DFT results

[DFT (r2SCAN)] cubic carbon (Fd3̄m), substitutional O impurity adjacent to a substitutional N impurity (O_C–N_C), charge 0, Cs symmetry, atom: the defect's O, with 2 C as neighbours: C–O–C bond angle = 126 deg